Relaxed structures from a DFT study of these cases:
- a Si dangling bond (backed by three N) with added S near the interface of Si3N4 on the polar faces of GaN
- a Si dangling bond (backed by three N) near the interface of Si3N4 on the polar faces of GaN

They can include metastable forms and reference structures, such as a clean host or a free molecule. Learned potentials proposed many of the starting structures, and made any amorphous part.

A periodic cell (Ga75H20N146SSi50, charge +1), relaxed in r2SCAN:
292
Lattice="11.4786 0 0 -0.4415 11.4701 0 -0.2932 -0.2245 23.9293" pbc="T T T"
H 7.276 10.346 0.02
N 10.133 1.214 0.44
N 0.006 6.625 0.536
N 9.167 4.4 0.696
N 6.115 5.024 0.75
N 1.668 0.425 0.839
N 6.966 1.975 0.79
N 0.732 3.549 0.845
N 2.152 8.857 0.846
N 10.522 9.633 0.784
N 4.287 11.093 0.807
N 3.794 2.701 0.862
N 3.03 5.769 0.882
N 8.286 7.37 0.926
N 5.246 8.121 0.998
N 7.41 10.414 1.016
Ga 8.714 2.498 1.26
Ga 9.223 10.97 1.337
Ga 0.38 1.666 1.372
Ga 5.663 3.183 1.403
Ga 10.933 4.872 1.43
Ga 4.718 6.285 1.436
Ga 1.76 7.027 1.373
Ga 10.118 7.84 1.352
Ga 0.821 10.179 1.401
Ga 6.528 0.285 1.469
Ga 3.338 0.899 1.494
Ga 2.549 4.086 1.487
Ga 7.835 5.576 1.464
Ga 3.883 9.351 1.55
Ga 6.996 8.633 1.592
N 0.342 1.741 3.341
N 8.782 2.507 3.268
N 10.955 4.836 3.343
N 10.095 7.85 3.31
N 9.21 10.942 3.306
N 6.521 0.204 3.411
N 3.458 0.952 3.425
N 5.639 3.271 3.359
N 2.552 4.006 3.42
N 7.862 5.557 3.379
N 4.798 6.323 3.399
N 1.678 7.097 3.355
N 0.801 10.128 3.368
N 6.999 8.625 3.487
N 3.888 9.379 3.452
Ga 1.665 0.453 4.007
Ga 10.078 1.242 4
Ga 6.998 2.008 3.965
Ga 3.888 2.744 4.036
Ga 0.787 3.51 4.008
Ga 9.197 4.272 3.983
Ga 6.089 5.038 4.024
Ga 3.008 5.812 3.993
Ga -0.064 6.606 4.021
Ga 8.344 7.34 4.026
Ga 2.101 8.866 4.041
Ga 10.518 9.649 3.984
Ga 7.448 10.438 4.025
Ga 5.219 8.091 4.07
Ga 4.334 11.169 4.08
N 7 1.999 5.931
N 9.209 4.281 5.931
N 10.521 9.655 5.938
N 1.68 0.466 5.97
N 10.086 1.232 5.958
N 3.896 2.752 5.981
N 0.802 3.516 5.957
N 6.109 5.039 5.962
N 3.013 5.812 5.952
N -0.073 6.588 5.964
N 8.339 7.35 5.961
N 5.221 8.104 6
N 2.119 8.883 5.982
N 7.448 10.427 5.968
N 4.337 11.173 6.014
Ga 6.555 0.222 6.606
Ga 3.438 0.978 6.63
Ga 0.372 1.741 6.631
Ga 8.757 2.501 6.588
Ga 5.666 3.253 6.596
Ga 2.57 4.031 6.603
Ga 10.973 4.794 6.591
Ga 7.88 5.559 6.563
Ga 4.777 6.306 6.599
Ga 1.705 7.091 6.597
Ga 10.099 7.885 6.601
Ga 7.001 8.634 6.577
Ga 3.888 9.38 6.616
Ga 0.8 10.16 6.627
Ga 9.212 10.921 6.614
N 8.76 2.505 8.538
N 5.665 3.246 8.545
N 10.994 4.796 8.541
N 7.883 5.572 8.497
N 4.788 6.296 8.543
N 1.718 7.097 8.535
N 10.112 7.916 8.546
N 7.002 8.639 8.518
N 6.548 0.21 8.563
N 3.444 0.983 8.582
N 0.39 1.74 8.6
N 2.577 4.027 8.559
N 3.892 9.37 8.553
N 0.815 10.163 8.592
N 9.217 10.922 8.571
Ga 9.208 4.308 9.124
Ga 6.132 5.026 9.148
Ga -0.055 6.607 9.128
Ga 8.34 7.362 9.11
Ga 5.238 8.091 9.124
Ga 10.09 1.239 9.196
Ga 6.995 1.994 9.188
Ga 3.897 2.764 9.224
Ga 0.837 3.524 9.246
Ga 3.014 5.807 9.192
Ga 2.13 8.871 9.212
Ga 7.445 10.413 9.179
Ga 4.318 11.158 9.171
Ga 1.707 0.456 9.284
Ga 10.546 9.69 9.279
N 9.208 4.346 11.048
N -0.056 6.64 11.044
N 8.36 7.382 11.024
N 10.078 1.255 11.137
N 6.152 4.996 11.098
N 3.01 5.811 11.138
N 5.259 8.056 11.058
N 7.436 10.416 11.148
N 4.283 11.114 11.108
N 7.001 1.98 11.157
N 3.903 2.775 11.183
N 0.842 3.54 11.247
N 2.144 8.849 11.167
N 1.723 0.445 11.262
N 10.559 9.753 11.311
Ga 10.97 4.875 11.643
Ga 6.481 0.176 11.702
Ga 8.785 2.572 11.693
Ga 7.882 5.628 11.7
Ga 4.804 6.258 11.675
Ga 10.106 7.905 11.716
Ga 7.018 8.603 11.664
Ga 3.938 9.298 11.702
Ga 5.676 3.237 11.771
Ga 1.676 7.061 11.784
Ga 3.493 0.979 11.869
Ga 0.362 1.726 11.86
Ga 2.616 4.071 11.94
Ga 9.138 11.011 11.853
Ga 0.929 10.127 11.996
H 3.747 1.14 13.447
H 0.241 1.533 13.403
N 6.123 0.052 13.541
N 8.98 2.949 13.545
N 10.815 5.198 13.579
N 8.098 5.767 13.62
N 5.033 6.117 13.573
N 10.018 7.816 13.615
N 7.02 8.296 13.552
N 1.405 7.138 13.704
N 4.074 8.707 13.679
N 2.979 4.308 13.825
N 9.049 0.006 13.928
N 5.604 3.171 13.888
N 1.57 9.848 13.945
H 0.01 4.534 13.99
H 6.579 3.427 14.088
Si 9.175 4.571 14.071
Si 8.423 7.41 14.111
Si 5.519 7.635 14.108
H 4.276 9.648 14.055
Si -0.202 6.832 14.253
Si 4.583 4.69 14.372
Si 2.383 8.364 14.397
H 0.519 2.673 14.466
H 9.34 10.965 14.471
Si 5.64 1.381 14.576
Si 6.981 11.208 14.596
Si 8.875 1.722 14.711
N 0.599 3.417 15.168
N 7.292 1.395 15.294
Si 2.212 3.949 15.298
Si 0.923 10.585 15.282
N 1.547 0.791 15.579
N 9.234 4.311 15.739
N 10.693 10.623 15.689
N 5.715 7.678 15.814
N 8.485 7.834 15.822
N 4.69 0.522 15.903
N 10.135 1.824 15.917
N 3.402 2.791 15.896
N 6.605 10.194 15.892
N -0.377 6.761 16.015
N 4.743 4.898 16.126
N 2.804 8.069 16.061
Si 10.649 3.448 16.164
Si -0.096 0.769 16.322
Si 3.049 1.222 16.307
Si 7.063 8.597 16.348
H 9.069 5.092 16.36
N 1.993 5.288 16.447
Si 4.375 8.069 16.701
Si 9.793 7.528 16.886
N 1.286 9.964 16.932
Si 5.279 10.893 16.868
H 6.455 2.104 17.045
Si 4.577 3.403 17.018
Si 3.49 5.487 17.25
Si 0.508 5.731 17.164
Si -0.37 10.134 17.303
N 4.247 9.627 17.472
N 11.091 4.173 17.62
Si 2.519 9.079 17.61
N 5.757 2.401 17.739
H 6.831 5.911 17.771
N 10.27 8.86 17.936
N -0.184 0.233 18.04
N 2.628 1.415 17.957
N 3.974 7.006 18.017
N 9.387 6.368 18.08
N 7.062 8.704 18.065
N 6.864 0.06 18.176
N 3.563 4.087 18.254
H 2.063 0.683 18.365
H 8.806 2.075 18.506
N 0.604 6.701 18.615
Si 7.918 5.874 18.766
Si 7.293 10.235 18.876
Si 2.69 2.801 18.966
Si 10.073 3.812 19.048
Si 6.005 1.273 19.1
N 9.628 2.131 19.104
N 4.792 7.062 19.225
N 8.358 4.331 19.344
Si 10.303 0.599 19.435
Si 10.553 6.452 19.375
Si 6.335 7.888 19.435
N 2.151 8.773 19.353
N 8.879 10.563 19.546
Si 10.067 9.214 19.635
N 4.937 0.065 19.881
N 1.251 2.982 19.949
Si 1.645 7.174 19.949
N 10.896 4.92 20.083
N 3.735 2.333 20.216
N 5.506 4.554 20.205
N 7.407 6.794 20.176
N 2.535 5.698 20.281
N 9.85 7.696 20.314
N 6.37 9.497 20.254
N 6.511 2.259 20.441
Si 4.334 5.822 20.381
N 2.091 0.263 20.486
Si 7.149 3.894 20.461
Si 1.703 10.009 20.529
Si 1.065 4.581 20.637
N -0.046 9.819 20.56
Si 3.683 0.753 20.784
Si 4.826 10.145 20.823
Si 5.011 3.09 20.893
Si 1.076 1.559 21.034
N 10.948 0.873 21.131
H -0.402 10.623 21.094
Si 8.611 7.294 21.421
N 0.708 7.309 21.543
H 0.172 8.175 21.476
N 3.23 9.885 21.593
Si 7.24 10.019 21.88
N 8.369 0.195 22.123
N 7.344 4.256 22.192
N 0.725 4.788 22.34
S 4.958 6.589 22.263
N 8.142 8.677 22.265
N 9.502 5.988 22.35
N 5.57 10.357 22.39
H 7.557 0.721 22.466
N 3.982 0.906 22.468
Si 9.781 1.207 22.506
N 1.62 2.263 22.529
N 10.082 2.988 22.517
N 4.571 3.5 22.493
Si -0.198 6.21 22.651
Si 8.95 4.363 22.857
Si 5.763 4.679 22.949
Si 4.05 10.861 23.015
Si 3.357 2.372 23.081
Si 0.332 3.313 23.059
H 10.177 9.403 23.692
H 7.932 7.297 23.845
H 1.928 8.624 23.755
H 4.963 7.94 23.908

A periodic cell (Ga75H20N146SSi50, net moment 1 μB), relaxed in r2SCAN:
292
Lattice="11.4786 0 0 -0.4415 11.4701 0 -0.2932 -0.2245 23.9293" pbc="T T T"
H 7.256 10.28 0.027
N 10.162 1.24 0.442
N 0.032 6.635 0.532
N 9.175 4.414 0.677
N 6.124 5.003 0.74
N 1.687 0.438 0.843
N 6.99 1.976 0.792
N 3.835 2.716 0.829
N 0.759 3.572 0.827
N 2.172 8.868 0.84
N 10.54 9.643 0.782
N 4.305 11.094 0.78
N 3.063 5.788 0.888
N 8.3 7.375 0.929
N 5.273 8.127 1.016
N 7.424 10.414 1.013
Ga 8.737 2.506 1.247
Ga 10.134 7.847 1.342
Ga 9.236 10.983 1.317
Ga 6.531 0.28 1.442
Ga 0.403 1.685 1.357
Ga 5.688 3.181 1.399
Ga 10.947 4.882 1.409
Ga 7.842 5.577 1.448
Ga 4.758 6.291 1.435
Ga 1.778 7.043 1.363
Ga 0.84 10.19 1.388
Ga 3.375 0.904 1.455
Ga 2.581 4.085 1.456
Ga 3.908 9.364 1.534
Ga 7.017 8.637 1.606
N 0.357 1.75 3.334
N 8.796 2.512 3.264
N 10.966 4.84 3.331
N 1.693 7.098 3.35
N 10.108 7.853 3.307
N 9.222 10.947 3.298
N 6.533 0.205 3.399
N 3.475 0.957 3.405
N 5.653 3.272 3.359
N 2.569 4.011 3.399
N 7.872 5.559 3.371
N 4.814 6.323 3.402
N 3.901 9.381 3.447
N 0.813 10.131 3.362
N 7.014 8.627 3.502
Ga 1.682 0.458 3.988
Ga 10.093 1.246 3.99
Ga 7.012 2.005 3.954
Ga 3.901 2.744 4.024
Ga 0.802 3.517 3.993
Ga 9.209 4.276 3.975
Ga 6.104 5.037 4.023
Ga 3.023 5.814 3.986
Ga -0.052 6.608 4.013
Ga 8.358 7.339 4.025
Ga 2.115 8.87 4.033
Ga 10.529 9.654 3.976
Ga 7.46 10.445 4.02
Ga 5.23 8.094 4.067
Ga 4.345 11.173 4.068
N 7.007 1.995 5.926
N 0.81 3.517 5.949
N 9.215 4.281 5.927
N 3.02 5.811 5.949
N 10.528 9.653 5.936
N 1.688 0.463 5.96
N 10.094 1.23 5.954
N 3.902 2.751 5.974
N 6.117 5.038 5.963
N -0.066 6.588 5.96
N 8.347 7.347 5.964
N 5.226 8.102 6
N 2.126 8.881 5.978
N 7.455 10.426 5.968
N 4.344 11.17 6.008
Ga 6.56 0.219 6.605
Ga 3.445 0.974 6.624
Ga 0.38 1.738 6.622
Ga 8.763 2.499 6.582
Ga 5.673 3.249 6.592
Ga 2.576 4.03 6.6
Ga 10.98 4.794 6.588
Ga 7.886 5.557 6.566
Ga 4.784 6.305 6.601
Ga 1.711 7.09 6.597
Ga 10.106 7.883 6.603
Ga 7.006 8.631 6.577
Ga 3.894 9.378 6.614
Ga 0.807 10.158 6.624
Ga 9.218 10.919 6.612
N 8.759 2.501 8.534
N 5.667 3.241 8.542
N 10.993 4.793 8.539
N 7.881 5.568 8.501
N 4.789 6.292 8.547
N 1.718 7.091 8.537
N 6.998 8.631 8.521
N 6.548 0.199 8.564
N 3.445 0.973 8.578
N 0.39 1.732 8.595
N 2.578 4.022 8.557
N 10.111 7.909 8.552
N 3.892 9.361 8.553
N 0.818 10.154 8.594
N 9.217 10.913 8.571
Ga 9.206 4.303 9.126
Ga -0.053 6.603 9.138
Ga 8.335 7.358 9.12
Ga 5.235 8.086 9.141
Ga 10.087 1.232 9.194
Ga 6.994 1.984 9.188
Ga 3.898 2.755 9.218
Ga 0.834 3.518 9.241
Ga 6.129 5.021 9.157
Ga 3.014 5.803 9.2
Ga 2.135 8.863 9.223
Ga 7.445 10.4 9.187
Ga 4.317 11.145 9.175
Ga 1.707 0.447 9.286
Ga 10.547 9.684 9.286
N 9.2 4.34 11.048
N 8.346 7.378 11.034
N 10.065 1.244 11.132
N 6.142 4.986 11.107
N 3.007 5.802 11.145
N -0.057 6.635 11.056
N 5.246 8.048 11.076
N 4.276 11.095 11.11
N 6.994 1.963 11.154
N 3.897 2.759 11.172
N 0.829 3.528 11.237
N 2.148 8.832 11.179
N 7.431 10.394 11.154
N 1.72 0.429 11.27
N 10.556 9.744 11.317
Ga 6.477 0.156 11.707
Ga 8.775 2.564 11.694
Ga 10.962 4.867 11.65
Ga 7.873 5.623 11.712
Ga 4.798 6.252 11.707
Ga 10.094 7.898 11.727
Ga 6.998 8.587 11.703
Ga 5.67 3.22 11.776
Ga 1.677 7.05 11.816
Ga 3.934 9.283 11.753
Ga 3.493 0.966 11.862
Ga 0.351 1.713 11.853
Ga 2.604 4.053 11.926
Ga 9.128 11.001 11.866
Ga 0.932 10.102 12.011
H 3.781 1.124 13.445
H 0.203 1.521 13.389
N 6.101 -0.014 13.535
N 8.946 2.945 13.545
N 10.795 5.193 13.581
N 8.084 5.77 13.627
N 5.013 6.095 13.602
N 10 7.814 13.622
N 6.983 8.273 13.591
N 1.405 7.115 13.738
N 4.061 8.672 13.745
N 2.95 4.27 13.8
N 9.025 -0.014 13.925
N 5.579 3.13 13.862
H -0.013 4.529 13.999
N 1.573 9.801 13.956
H 6.55 3.377 14.088
Si 9.151 4.566 14.076
Si 8.404 7.412 14.141
H 4.263 9.608 14.13
Si 5.496 7.601 14.198
Si -0.217 6.829 14.259
H 0.45 2.653 14.445
Si 4.556 4.643 14.358
Si 2.388 8.321 14.483
H 9.322 10.957 14.475
Si 5.588 1.317 14.561
Si 6.957 11.166 14.604
Si 8.832 1.706 14.703
N 0.553 3.389 15.149
Si 0.894 10.583 15.245
N 7.251 1.363 15.267
Si 2.177 3.896 15.269
N 1.519 0.791 15.491
N 9.202 4.316 15.743
N 10.669 10.63 15.669
N 3.369 2.719 15.838
N 8.473 7.851 15.844
N 4.652 0.436 15.892
N 10.095 1.823 15.901
N 5.696 7.631 15.911
N 6.583 10.159 15.906
N -0.39 6.775 16.005
N 4.706 4.818 16.09
Si 10.612 3.446 16.166
N 2.809 8.019 16.173
Si -0.103 0.792 16.27
Si 3.018 1.158 16.268
H 9.045 5.106 16.356
N 1.955 5.238 16.405
Si 7.043 8.58 16.423
Si 9.805 7.573 16.89
Si 4.379 7.89 16.92
N 1.29 10.011 16.886
Si 5.268 10.842 16.902
H 6.424 2.04 17.047
Si 4.538 3.321 16.973
Si 0.497 5.739 17.144
Si 3.448 5.373 17.224
Si -0.363 10.185 17.29
N 4.252 9.556 17.526
N 11.071 4.195 17.605
Si 2.512 9.147 17.592
N 5.699 2.339 17.706
H 6.798 6.03 17.827
N 2.59 1.324 17.916
N 10.299 8.906 17.932
N -0.14 0.305 17.993
N 9.385 6.421 18.076
N 4.066 6.669 18.13
N 7.118 8.774 18.131
N 6.859 0.103 18.152
N 3.496 3.965 18.192
H 2.039 0.583 18.321
H 8.749 2.119 18.635
N 0.579 6.746 18.568
Si 7.915 5.974 18.782
Si 2.669 2.7 18.928
Si 7.392 10.364 18.864
Si 10.061 3.871 19.041
Si 5.922 1.25 19.129
N 9.645 2.191 19.112
N 8.355 4.411 19.325
N 2.102 8.827 19.324
Si 10.372 0.675 19.412
Si 10.553 6.495 19.361
N 8.992 10.666 19.496
Si 10.112 9.281 19.636
Si 6.53 8.14 19.674
N 4.981 -0.082 19.933
Si 4.274 6.247 19.906
Si 1.589 7.242 19.914
N 1.297 3.002 19.958
N 3.815 2.258 20.106
N 5.448 4.816 20.092
N 10.924 4.961 20.065
N 2.519 5.811 20.213
N 7.484 6.856 20.231
N 4.891 7.979 20.155
N 9.89 7.756 20.307
N 6.661 9.758 20.304
N 6.428 2.423 20.36
Si 7.114 4.007 20.412
N 2.135 0.294 20.498
Si 1.122 4.635 20.595
N -0.029 9.868 20.596
Si 1.717 10.038 20.574
Si 4.917 3.299 20.736
Si 3.769 0.702 20.788
Si 4.8 9.761 20.779
Si 1.129 1.579 21.048
N 10.988 0.925 21.133
H -0.387 10.682 21.112
N 0.703 7.352 21.545
Si 8.686 7.365 21.463
H 0.168 8.221 21.511
N 3.15 9.861 21.656
Si 7.269 10.091 21.91
N 8.368 0.28 22.146
N 7.339 4.318 22.159
N 0.771 4.818 22.311
S 4.869 6.54 22.33
N 8.217 8.746 22.313
N 4.546 3.547 22.395
N 9.54 6.02 22.354
N 5.539 10.15 22.388
H 7.564 0.818 22.492
N 4.056 0.902 22.467
Si 9.802 1.255 22.494
N 1.667 2.284 22.533
N 10.106 3.031 22.513
Si -0.164 6.229 22.635
Si 8.955 4.398 22.829
Si 5.752 4.688 22.923
Si 3.417 2.369 23.038
Si 0.374 3.345 23.033
Si 4.052 10.801 22.956
H 1.953 8.645 23.748
H 10.176 9.405 23.689
H 7.935 7.324 23.85
H 5.028 7.928 23.92

A periodic cell (Ga75H20N146SSi50, net moment 1 μB), relaxed in r2SCAN:
292
Lattice="11.4786 0 0 -0.4415 11.4701 0 -0.2932 -0.2245 23.9293" pbc="T T T"
H 7.27 10.227 0.014
N 10.16 1.222 0.436
N 0.033 6.614 0.542
N 9.178 4.395 0.69
N 1.685 0.412 0.832
N 6.994 1.934 0.792
N 3.836 2.687 0.845
N 0.756 3.552 0.833
N 6.138 4.928 0.818
N 2.166 8.83 0.825
N 10.541 9.617 0.781
N 4.302 11.062 0.764
N 3.064 5.739 0.891
N 8.317 7.327 0.941
N 7.425 10.369 1.001
N 5.271 8.014 1.069
Ga 8.736 2.48 1.253
Ga 9.232 10.954 1.31
Ga 6.533 0.233 1.432
Ga 0.404 1.66 1.352
Ga 5.69 3.12 1.437
Ga 10.949 4.86 1.422
Ga 1.792 7.003 1.368
Ga 10.141 7.823 1.358
Ga 0.847 10.161 1.382
Ga 3.374 0.868 1.452
Ga 2.578 4.055 1.481
Ga 7.848 5.54 1.49
Ga 4.748 6.231 1.491
Ga 3.932 9.293 1.467
Ga 6.998 8.58 1.565
N 0.355 1.722 3.331
N 8.795 2.487 3.269
N 10.966 4.814 3.342
N 10.109 7.829 3.316
N 9.221 10.922 3.291
N 6.535 0.171 3.39
N 3.473 0.926 3.402
N 5.653 3.227 3.386
N 2.564 3.974 3.42
N 7.873 5.529 3.402
N 1.693 7.067 3.355
N 3.902 9.349 3.41
N 0.814 10.104 3.356
N 4.804 6.267 3.453
N 7.017 8.594 3.482
Ga 1.681 0.43 3.984
Ga 10.092 1.218 3.988
Ga 7.014 1.965 3.964
Ga 3.896 2.708 4.037
Ga 0.797 3.486 4.002
Ga 9.212 4.247 3.99
Ga 6.104 4.995 4.047
Ga 3.011 5.778 4.007
Ga -0.05 6.585 4.02
Ga 8.356 7.317 4.029
Ga 5.228 8.063 4.043
Ga 2.123 8.844 4.018
Ga 10.531 9.632 3.974
Ga 7.459 10.408 4.006
Ga 4.344 11.133 4.05
N 7.008 1.969 5.934
N 9.216 4.258 5.939
N 10.527 9.634 5.934
N 1.685 0.443 5.957
N 10.092 1.209 5.952
N 3.899 2.726 5.985
N 0.805 3.494 5.957
N 6.118 5.01 5.983
N 3.012 5.786 5.966
N -0.068 6.568 5.965
N 8.345 7.328 5.968
N 5.225 8.081 5.988
N 2.127 8.861 5.969
N 7.454 10.402 5.959
N 4.342 11.146 5.996
Ga 6.558 0.192 6.599
Ga 3.444 0.948 6.621
Ga 0.378 1.716 6.623
Ga 8.763 2.476 6.587
Ga 5.672 3.223 6.6
Ga 2.572 4.005 6.608
Ga 10.979 4.774 6.594
Ga 7.886 5.537 6.571
Ga 4.782 6.287 6.597
Ga 1.708 7.074 6.598
Ga 10.103 7.866 6.603
Ga 7 8.611 6.572
Ga 3.894 9.356 6.606
Ga 0.808 10.138 6.618
Ga 9.215 10.898 6.608
N 8.758 2.489 8.539
N 5.665 3.226 8.549
N 10.992 4.782 8.545
N 7.88 5.557 8.506
N 4.786 6.28 8.546
N 1.715 7.082 8.538
N 6.995 8.62 8.517
N 3.889 9.349 8.547
N 6.545 0.186 8.561
N 3.442 0.958 8.576
N 0.387 1.719 8.597
N 2.574 4.008 8.564
N 10.109 7.898 8.551
N 0.815 10.142 8.59
N 9.213 10.902 8.568
Ga 9.204 4.293 9.129
Ga -0.056 6.594 9.138
Ga 8.333 7.348 9.117
Ga 5.232 8.075 9.134
Ga 10.085 1.22 9.195
Ga 6.992 1.971 9.188
Ga 3.895 2.741 9.218
Ga 0.83 3.505 9.243
Ga 6.126 5.01 9.154
Ga 3.011 5.793 9.196
Ga 2.132 8.853 9.219
Ga 7.442 10.389 9.183
Ga 4.315 11.133 9.172
Ga 1.705 0.435 9.283
Ga 10.545 9.674 9.28
N 8.343 7.376 11.032
N 10.062 1.242 11.134
N 9.197 4.34 11.051
N 6.139 4.984 11.106
N 3.003 5.799 11.141
N -0.06 6.632 11.056
N 5.243 8.046 11.071
N 4.273 11.092 11.108
N 6.992 1.96 11.155
N 3.893 2.754 11.172
N 0.824 3.524 11.24
N 2.143 8.831 11.176
N 7.428 10.394 11.152
N 1.715 0.427 11.266
N 10.553 9.742 11.312
Ga 6.473 0.155 11.706
Ga 8.773 2.564 11.695
Ga 10.959 4.866 11.652
Ga 7.869 5.623 11.71
Ga 4.795 6.252 11.698
Ga 10.091 7.897 11.723
Ga 6.996 8.587 11.695
Ga 3.93 9.281 11.743
Ga 5.666 3.218 11.77
Ga 1.674 7.049 11.812
Ga 3.488 0.962 11.862
Ga 0.348 1.709 11.854
Ga 2.6 4.051 11.919
Ga 9.125 10.999 11.862
Ga 0.926 10.103 12.004
H 3.768 1.126 13.444
H 0.202 1.521 13.391
N 6.096 0.002 13.537
N 8.948 2.957 13.545
N 10.792 5.206 13.583
N 8.079 5.78 13.626
N 5.008 6.107 13.595
N 9.996 7.825 13.62
N 6.981 8.286 13.585
N 1.4 7.131 13.734
N 4.057 8.685 13.735
N 2.943 4.28 13.793
N 9.023 0 13.926
N 5.573 3.141 13.859
H -0.017 4.541 14.003
N 1.564 9.821 13.951
H 6.544 3.392 14.082
Si 9.148 4.578 14.076
Si 8.4 7.424 14.137
H 4.263 9.624 14.114
Si 5.494 7.614 14.185
Si 4.549 4.654 14.347
Si -0.22 6.843 14.257
H 0.436 2.666 14.448
Si 2.381 8.342 14.471
H 9.318 10.972 14.476
Si 5.589 1.336 14.56
Si 6.955 11.186 14.603
Si 8.831 1.72 14.704
N 0.543 3.402 15.152
Si 0.893 10.607 15.242
N 7.249 1.383 15.264
Si 2.167 3.909 15.261
N 1.52 0.814 15.496
N 9.195 4.334 15.744
N 10.668 10.655 15.669
N 3.362 2.746 15.843
N 8.471 7.869 15.841
N 4.653 0.47 15.896
N 10.088 1.842 15.907
N 5.695 7.657 15.897
N 6.583 10.186 15.909
N -0.392 6.797 16.008
N 4.703 4.84 16.078
Si 10.604 3.466 16.172
N 2.8 8.048 16.159
Si -0.103 0.816 16.27
Si 3.018 1.184 16.273
H 9.038 5.128 16.351
N 1.943 5.258 16.391
Si 7.042 8.604 16.416
Si 9.803 7.597 16.888
Si 4.373 7.935 16.887
N 1.289 10.039 16.884
Si 5.27 10.876 16.904
H 6.421 2.074 17.048
Si 4.534 3.35 16.972
Si 0.492 5.759 17.146
Si 3.439 5.398 17.191
Si -0.362 10.21 17.29
N 4.247 9.588 17.51
N 11.062 4.219 17.611
Si 2.509 9.174 17.588
N 5.701 2.38 17.71
H 6.804 6.053 17.822
N 2.596 1.359 17.923
N 10.305 8.927 17.932
N -0.141 0.33 17.994
N 9.389 6.447 18.08
N 4.055 6.703 18.082
N 7.118 8.799 18.121
N 6.864 0.143 18.153
N 3.494 4.009 18.191
H 2.057 0.616 18.34
H 8.742 2.146 18.636
N 0.594 6.756 18.58
Si 7.918 6.004 18.783
Si 2.666 2.741 18.93
Si 7.392 10.39 18.855
Si 5.927 1.297 19.137
N 9.637 2.217 19.115
Si 10.054 3.898 19.051
N 8.347 4.447 19.349
N 2.095 8.857 19.318
Si 10.369 0.702 19.411
Si 10.558 6.522 19.365
N 8.991 10.689 19.495
Si 10.114 9.309 19.634
Si 6.513 8.167 19.663
Si 4.268 6.311 19.809
N 4.979 -0.033 19.924
Si 1.593 7.278 19.93
N 1.285 3.036 19.954
N 3.791 2.322 20.135
N 10.92 4.99 20.073
N 4.889 7.997 20.149
N 5.414 4.918 20.156
N 7.48 6.887 20.227
N 2.557 5.874 20.254
N 9.892 7.784 20.311
N 6.654 9.786 20.286
N 6.392 2.501 20.369
Si 7.09 4.075 20.436
N 2.14 0.329 20.494
Si 1.116 4.662 20.604
N -0.028 9.896 20.594
Si 1.717 10.073 20.567
Si 3.773 0.75 20.788
Si 4.883 3.382 20.758
Si 4.788 9.773 20.755
Si 1.128 1.606 21.046
N 10.988 0.948 21.129
H -0.387 10.709 21.11
Si 8.686 7.382 21.456
H 0.16 8.239 21.524
N 0.696 7.372 21.559
N 3.144 9.887 21.64
Si 7.249 10.114 21.896
N 8.363 0.295 22.139
N 7.322 4.365 22.192
N 0.769 4.831 22.316
N 8.162 8.739 22.312
N 4.511 3.627 22.427
N 9.535 6.035 22.358
N 5.53 10.166 22.364
H 7.569 0.818 22.531
N 4.074 0.931 22.467
Si 9.801 1.264 22.495
N 1.669 2.301 22.534
N 10.102 3.043 22.516
H 6.093 7.362 22.514
Si -0.168 6.239 22.648
S 4.937 6.682 22.675
Si 8.955 4.41 22.849
Si 4.05 10.812 22.943
Si 0.374 3.354 23.041
Si 5.765 4.671 23.018
Si 3.416 2.386 23.054
H 1.925 8.597 23.732
H 10.184 9.376 23.689
H 7.978 7.24 23.859
